Crystal, Case, Theory, Remark, Segregation energy from a substitutional site in bulk Cu (negative if bound) (most stable site) [eV]
Ta at the fcc Cu Σ19(331)[1-10] symmetric tilt grain boundary, 1 solute atom per 1.11 nm², r2SCAN meta-GGA, this method missed its lab check, -0.52